{"formula": "initially bare (10-10) surface of GaN after replacing 4.1 N per nm² with 3 F each", "case": "surface area of 0.99 nm² per cell", "xc": "r²SCAN+rVV10", "⟨q_Bader⟩, added F, CN_Ga = 2 [e]": -0.76, "⟨d(F–Ga)⟩ for added F bonded to 2 Ga [Å]": 1.943}
{"formula": "Au(100) slab, initially bare, with S surface coverage of 11.9 atoms per square nanometre", "case": "surface area of 1.34 nm² per cell", "xc": "r²SCAN+rVV10", "remark": "a rebuilt layer, which a real surface needn't reach", "⟨q_Bader⟩, added S, CN_Au = 3 [e]": -0.32, "⟨d(S–Au)⟩ for added S bonded to 3 Au [Å]": 2.313}